Q: What does PBEsol give for CoGaLuO4 (No. 8) (under 3 GPa pressure)?
A: The net spin moment is 0.00 μB/atom.

Q: What does HSE06 give for LaMnO6Sb (No. 149) (under 3 GPa pressure)?
A: The net spin moment is 0.33 μB/atom.

Q: What does LDA give for Bi2FeY6 (No. 189) (keeping the Y6FeSb2 lattice)?
A: The net spin moment is 0.00 μB/atom.

Q: What does LDA give for CuAl2-type iron digermanide?
A: The net spin moment is 0.29 μB/atom.

Q: What does PBEsol+SOC give for BFeY (No. 129) (+3% biaxial strain in (001), no Poisson relaxation)?
A: The net spin moment is 0.00 μB/atom.

Task: estimate the r2SCAN result for Co8Fe4GaIn3 (No. 221).
Answer: net spin moment 1.36 μB/atom

Q: What does PBEsol+SOC give for NiPt7 (No. 225) (uniaxially strained by -3% along [111])?
A: The net spin moment is 0.16 μB/atom.

Task: estimate the r2SCAN result for LaMnTiSi2 (I-4m2) (remark: doubtful).
Answer: net spin moment 0.44 μB/atom

Q: What does rev-vdW-DF2 give for CrMn3Te8 (No. 166)?
A: The net spin moment is 0.92 μB/atom.

Task: estimate the LDA result for CoPt6Rh2Sc3 (No. 12).
Answer: net spin moment 0.14 μB/atom

Task: estimate the HSEsol result for Co2GeNi (No. 123).
Answer: net spin moment 1.08 μB/atom

Q: What does r2SCAN give for Fe3O14SbSi2Sr3 (No. 150) (FM configuration) (remark: doubtful: the cell isn't fully relaxed)?
A: The net spin moment is 0.65 μB/atom.

Task: estimate the HSE06+D3(BJ) result for VHf2SSe5 (Cm).
Answer: net spin moment 0.17 μB/atom

Q: What does LDA+U give for cubic CaO3V (No. 221)?
A: The net spin moment is 0.20 μB/atom.

Q: What does LDA give for Pt2S10Ti2V (No. 164)?
A: The net spin moment is 0.07 μB/atom.

Task: estimate the GAM result for FeNi9Zn2 (P4/mmm) (-2% biaxial strain in the (001) plane).
Answer: net spin moment 0.61 μB/atom

Task: estimate the LDA result for Ga2MnPt (No. 123) (remark: not the ground state).
Answer: net spin moment 0.53 μB/atom

Q: What does r2SCAN give for GeP4VZn2 (No. 82)?
A: The net spin moment is 0.12 μB/atom.

Q: What does PBEsol give for BCo6Hf2 (No. 225) (+1.5% biaxial strain in (001), no Poisson relaxation)?
A: The net spin moment is 0.27 μB/atom.

Task: estimate the PBEsol result for CuN2O8Sr2 (No. 12) (remark: doubtful: two programs disagree under PBEsol).
Answer: net spin moment 0.01 μB/atom

Q: What does PBEsol give for K2OsBr6 (Fm-3m) (-1% uniaxial strain along [111])?
A: The net spin moment is 0.22 μB/atom.

Task: estimate the HSE06 result for B2Fe2N3Y3 (No. 139) (ferromagnetically ordered).
Answer: net spin moment 0.30 μB/atom

Q: What does WC give for plutonium(III) oxysulfide (No. 164) (uniaxially strained by +0.8% along [0001])?
A: The net spin moment is 2.00 μB/atom.

Task: estimate the r2SCAN result for AuCu3-type Sn3U (remark: not the ground state; doubtful).
Answer: net spin moment 0.62 μB/atom

Task: estimate the SOGGA result for Co4FeNi5 (No. 123).
Answer: net spin moment 1.27 μB/atom

Q: What does r2SCAN give for AsCrS4 (No. 12) (C2/m starting geometry (form 2))?
A: The net spin moment is 0.43 μB/atom.

Q: What does WC give for MnAl2 (P4/mmm)?
A: The net spin moment is 0.42 μB/atom.

Task: estimate the r2SCAN result for Fe2O2ScY5 (No. 38).
Answer: net spin moment 0.21 μB/atom

Task: estimate the PBEsol result for Ba2UCoS6 (Fm-3m).
Answer: net spin moment 0.10 μB/atom

Task: estimate the SOGGA result for Fe3Ni (Immm) (at 2 GPa).
Answer: net spin moment 2.05 μB/atom

Q: What does PBEsol give for AgCo4Ir (No. 123)?
A: The net spin moment is 1.02 μB/atom.

Q: What does HSEsol give for Cu2Gd (No. 74) (+3% (001) biaxial strain)?
A: The net spin moment is 2.46 μB/atom.